Simulation summary

[r²SCAN+rVV10] a-InGaZnO4 slab with 6.9 surface OH per nm², reaction O-H* + Hf(NEtMe)4 → O-Hf(NEtMe)3* + HNEtMe (Hf(NEtMe)4 = tetrakis(ethylmethylamido)hafnium), 2.33 nm² of surface per supercell (remark: one patch of a glass that a learned potential made; other bonds change too; the slab has a lower form): H-N distance at the transition state (a bond that the reaction forms) = 1.30 Å, Hf-O distance at the transition state (a bond that the reaction forms) = 2.91 Å, O-H distance at the transition state (a bond that the reaction breaks) = 1.19 Å, Hf-N distance at the transition state (a bond that the reaction breaks) = 2.18 Å, lower bound on the transition state's imaginary frequency = 664 cm-1, zero-point correction to the transition-state energy (relative to the separated reactants) = 0.04 eV
[r²SCAN+rVV10] hydroxylated monoclinic ZrO2(-111), with 4.5 bridging OH per nm², carrying the product of O-H* + Mo(NtBu)2(NMe2)2 → O-Mo(NtBu)2(NMe2)* + HNMe2, reaction Mo(NtBu)2(NMe2)* + H2 → MoH(NtBu)(NHtBu)(NMe2)*, 1.33 nm² of surface per supercell: H-N distance at the transition state (a bond that the reaction forms) = 1.33 Å, Mo-H distance at the transition state (a bond that the reaction forms) = 1.83 Å, H-H distance at the transition state (a bond that the reaction breaks) = 1.08 Å, lower bound on the transition state's imaginary frequency = 1268 cm-1